formula, space group, case, method, remark, result
diamond-cubic Ge, "Fd-3m, cubic", "Mn_i, q=+1, S=2, approx. C3v, expt. lattice", PBEsol on HSE06 geometries, -, total spin population on the Ge atoms 0.46 electrons; total spin population on the Mn atoms 3.54 electrons
cubic Y2O3, Ia-3, "Ge on Y's site next to a vacancy of Y, charge -1, spin 1/2, on the Y site with 6 O at a mean 2.28 Å and the Y site with 6 O at a mean 2.28 Å, about C1 symmetry", r²SCAN on HSE06 geometries, this charge is never the stable one, total spin population on the Ge atoms 0.00 electrons; total spin population on the O atoms 1.03 electrons; total spin population on the Y atoms -0.02 electrons
hexagonal La2O3, "P-3m1, trigonal", "Ge_La–Ge_La center, charge state +1, total spin 1/2, approximate point group C1", HSE06, this charge is never the stable one, total spin population on the Ge atoms 0.49 electrons; total spin population on the La atoms 0.03 electrons; total spin population on the O atoms 0.48 electrons
β-Si3N4, "P63/m, hexagonal", "Mg_Si–Ge_Si center, net charge -1, electron spin 1/2, roughly Cs local symmetry", DD-PBE0 on HSE06 geometries, -, total spin population on the Ge atoms 0.00 electrons; total spin population on the Mg atoms 0.00 electrons; total spin population on the N atoms 1.00 electrons; total spin population on the Si atoms 0.00 electrons
rutile GeO2, P42/mnm, "Ir on Ge's site, charge 0, spin 1/2, about D2h symmetry", HSE06, -, total spin population on the Ge atoms -0.01 electrons; total spin population on the Ir atoms 0.69 electrons; total spin population on the O atoms 0.31 electrons